crystal & space group & system & method & remark & result \\
\hline
bare GaN(10-10) & - & surface N atom (bonded to 3 Ga, and to Hf of the adsorbate; level with the adsorbate-free surface's top heavy atom) beside the adsorbed product of the step Hf(NMe2)4 → Hf(NMe2)3* + NMe2*, coverage 1.01 per nm² & PBEsol ΔSCF on r2SCAN+rVV10 geometries & its lab check passed, but had no case like this; the product may have lower forms & N 1s core ionization energy (relative to the vacuum level of the surface with no adsorbate, calibrated using one experimental peak) 401.75 eV; N 1s binding energy shift relative to the substrate peak -0.33 eV \\
one excess Al atom in amorphous Si-rich silicon nitride (SiN) hydrogenated to 13 at.% H & - & q = +3, midgap Fermi level, mean over the most stable site in each supercell & r²SCAN & not checked against measurements; the glass is a bond-switching model & solution energy relative to bulk Al 3.65 eV; solution energy referenced to the isolated Al atom 0.06 eV \\
α-cristobalite SiO$_2$ (101) with silanol number α$_{OH}$ = 4.9 nm⁻² (single silanols) & - & C atom (bonded to 3 H and C) of intact adsorbed AlH3(NEtMe2), surface concentration Γ = 0.61 nm⁻² & r2SCAN+rVV10 & - & bond length d(C-H) 1.09 Å; interatomic distance between bonded C atoms 1.51 Å; height z (z = 0 at the top heavy atom of the adsorbate-free surface) 1.5 Å \\
diamond cubic Si & Fd$\bar{3}$m & point defect v$_{Si}$, charge +1, spin 1/2, about D2d symmetry, nucleus: Si with 4 Si at 2.35 to 2.41 Å, 2.39 Å from the atom with the most spin, mean of 4 alike & r2SCAN on HSE06 geometries & the ground state is unsure; may not be the lowest state of this charge; not fully relaxed; not the lowest state that a search found; the isotropic part lacks core polarization & A$_{iso}$(²⁹Si) 2.21 MHz; ²⁹Si anisotropic hyperfine parameter b (with A∥ = a + 2b) 0.69 MHz \\
2-atom Ni cluster on θ-TaN(0001) terminated by one monolayer of NH in the next N positions & - & - & GGA-PBEsol & an idealized termination; the same calculation in r2SCAN+rVV10 missed its lab check; reactions weren't searched for, so a lower one may exist & ΔE (surface-bond-breaking vs lowest-energy intact configuration) -1.86 eV \\
F in place of one Cu atom in the top plane of the Cu(111) surface & - & F relaxes off the site & RPBE on rescaled rev-vdW-DF2 geometries & the same calculation in rev-vdW-DF2 missed its lab check on pure metals & energy to replace one copper atom with fluorine, referred to gaseous HF less half a molecule of H$_2$ and to solid copper 0.42 eV; seg. energy (ref. like site at depth 4.1 Å, negative favors this site) -1.63 eV \\
amorphous multicomponent oxide with In, Ga and Zn cations in a mole ratio of 1:1:2 & - & O atom (bonded to 1 Ga and 3 Zn; 3.89 Å from the defect) at interstitial H (charge -1; as H on metal; nearest metals Zn at 1.7 Å, In at 1.9 Å, Zn at 2.3 Å, Zn at 2.9 Å and Ga at 3.1 Å) & r²SCAN & not checked against measurements; a learned potential made the glass; usually not the lowest form at this charge; includes a lasting rearrangement of the glass; without the cell's charged background, about 0.2 eV higher per unit of positive charge; with the core hole its sign may differ & initial-state O 1s core-level binding energy shift relative to the O average in the defect-free film -0.21 eV; O 1s BE shift (initial state only, same atom, defective minus pristine) -0.12 eV \\
hydroxylated monoclinic ZrO2(-111), with 4.5 bridging OH per nm² & - & reaction O-H* + TiCl4 → O-TiCl3* + HCl (first ligand exchange), 1.33 nm² cell & r2SCAN+rVV10 & - & net Bader charge of the reacting O atom at the saddle point -1.19 e; net Bader charge of the reacting H atom at the saddle point 0.60 e; net Bader charge of the reacting Ti atom at the saddle point 2.17 e; net Bader charge of the reacting Cl atom at the saddle point -0.68 e \\
gaseous MoCp2H & - & name: bis(cyclopentadienyl)hydridomolybdenum & ωB97M-V//ωB97X-D3(BJ) & not checked against measurements & IE_v 6.17 eV; AIE 6.02 eV; vertical electron affinity (VEA) 0.45 eV; EA_adiab 0.58 eV; vertical detachment energy (VDE) of the anion 0.63 eV \\
Zr$_3$Al$_2$ & P4$_2$/mnm & r²SCAN geometry & LAK + Boltzmann transport with a constant mean free path & not checked against measurements & orbital magnetoresistance with the field perpendicular to the current (three-axis average, field × mean free path = 100 T nm) 4.0 %; orbital magnetoresistance with the field perpendicular to the current (three-axis average, field × mean free path = 1000 T nm) 67 %; three-axis-averaged longitudinal orbital magnetoresistance at Bλ = 100 T·nm 1.9 %; three-axis-averaged longitudinal orbital magnetoresistance at Bλ = 1000 T·nm 24 % \\
amorphous InGaZnO$_4$ generated with a cooling rate of 3 K/ps & - & Zn atom (bonded to 5 O; to 4 O without the defect; 2.82 Å from the defect) at interstitial H (charge +1; as a hydroxyl; nearest metals Ga at 2.5 Å, Zn at 2.7 Å, Zn at 2.7 Å, In at 2.8 Å and Zn at 2.8 Å) & r²SCAN & not checked against measurements; a learned potential made the glass; without the cell's charged background, about 0.2 eV higher per unit of positive charge; with the core hole its sign may differ & initial-state Zn 1s core-level binding energy shift relative to the Zn average in the defect-free film 0.00 eV; Zn 1s BE shift (initial state only, same atom, defective minus pristine) 0.00 eV \\
beta-Si3N4 & P63/m & Ge on Si's site, neutral, 1e20 defects/cm³, averaged over directions & r2SCAN + T-matrix and Boltzmann transport & this method missed its lab check; this method makes the pure crystal's conductivity far too high & phonon heat conductivity at a temperature of 200 K 159 W m-1 K-1; phonon heat conductivity at a temperature of 400 K 82.3 W m-1 K-1; phonon heat conductivity at a temperature of 600 K 56.8 W m-1 K-1 \\
amorphous In-Ga-Zn oxide (In:Ga:Zn = 3:1:1) & - & Zn atom (bonded to 3 O; to 4 O without the defect; 1.98 Å from the defect) at an O vacancy (charge 0; the missing O was bonded to 2 In and 2 Zn; nearest metals In at 1.8 Å, Zn at 2.0 Å, Zn at 2.1 Å, In at 2.4 Å and Zn at 3.2 Å) & HSE06 on r2SCAN geometries & such values missed their lab check; a learned potential made the glass & ⁶⁷Zn quadrupole coupling C_Q (eQV_zz/h) 35.3 MHz \\
a free-standing (100) film of 6 cation layers cut from cubic (fluorite, Fm-3m) CeO2 & - & with 1 H2O taken up on each face per 29 Å² cell & r2SCAN+rVV10 & not checked against measurements & surface stress f along the 5.43 Å cell axis (f > 0 for tension) -0.21 N/m; surface stress component perpendicular to the 5.43 Å axis (positive in tension) -0.22 N/m; shear surface stress along the 5.43 Å cell edge (absolute value) 0.71 N/m \\
Al & Fm-3m & N trapped at a vacancy, vacancies in equilibrium, under 1 bar each of NH3 and H2, if no compound forms & RPBE on rescaled r2SCAN geometries & not checked against measurements; a site further from the vacancy may bind it more & log10 of the nitrogen solubility (atoms per host atom) at 100 °C -8.0; log10 of the nitrogen solubility (atoms per host atom) at 400 °C -3.3 \\
H/1H-WS$_2$ (one H atom, free-standing monolayer, one top-side V_S) & - & - & transition-state theory on rev-vdW-DF2 on r2SCAN+rVV10 geometries & not checked against measurements; rough, by a factor of ten or more; no tunnelling & log10 of the rate of crossing the barrier through the sheet in s⁻¹ (from where it lands from above, 25 °C) -25.2; log10 of the rate of crossing the barrier through the sheet in s⁻¹ (from where it lands from above, 400 °C) -4.0 \\